r2SCAN predicts that MgNbRuIn (space group F-43m, No. 216) has a mean net atomic charge of Mg from Bader analysis of 1.56 e, a mean net atomic charge of Nb from Bader analysis of 0.55 e, a mean net atomic charge of Ru from Bader analysis of -1.68 e and a mean net atomic charge of In from Bader analysis of -0.43 e.

r2SCAN shifted to the HSE06 gap + spin-orbit coupling gives BiB4O6(OH)3 (space group P-1, No. 2) a direct optical absorption onset E_onset at 1 μm⁻¹ of 5.27 eV, a calculated absorption onset relative to the band gap of 0.17 eV, a direct optical absorption onset E_onset at 10 μm⁻¹ of 5.52 eV, an optical absorption coefficient for vertical transitions at a wavelength of 589 nm of 0.00 per μm and an ideal solar cell efficiency for a 0.5 μm thick absorber with direct absorption only of 0.0 %.